crystal  symmetry  case  theory  remark  magnetic moment [μB per atom]  lab value
BiFeO3  C2/m, no. 12  -  PBE  not the ground state  0.64  BiFeO3 (perovskite): saturation moment per atom 0.01 μB (in a saturating field, 5 K, weak ferromagnetism of canted antiferromagnet, epitaxial film, SQUID magnetometry)
CoI2  -  2D form  PW91  -  0.33  -
MnSe  Pmc21, no. 26  -  revPBE  -  0.00  -
FePtNi2  Pmm2, no. 25  [100] axis strained uniaxially by +0.75%  LAK  -  1.33  -
FeTe  P63/mmc, no. 194  -  PBE  not the ground state  0.00  -
RuCo6  Cmcm  -  PBE  -  1.29  -
CrVSe2Te2  P-6m2, no. 187  +3% (0001) biaxial strain  rev-vdW-DF2  -  0.48  -
Mn3Al  I4/mmm  +2% biaxial strain in the (001) plane  PBEsol  -  0.28  -
Nd2CuO4  I4/mmm, no. 139  [100] axis strained uniaxially by +4.5%  LDA (VWN)  -  0.80  -
MnRuCo2Pb2  P-3m1, no. 164  +1.5% uniaxial deformation along [1-100], cell otherwise fixed  r²SCAN  -  1.06  -
MnCo7  P4/mmm, no. 123  +2% (110) biaxial strain  PBE  -  1.94  -
Co  Cmcm  -  MS2  -  1.75  Co (close-packed): saturation moment per atom 1.7 μB
MoCo  Pm-3m, no. 221  -  PBEsol  not the ground state  0.90  -
RbMgMnF6  Imma, no. 74  -  PBE+U  -  0.00  -